Simulation summary

Q: What does B1WC give for Cl2Cs2I2Sn (I4/mmm, tetragonal)?
A: The calculated bandgap is 2.3 eV.
In experiments on Cl2Cs2I2Sn (I4/mmm), the optical gap is 2.62 eV (powder, diffuse reflectance).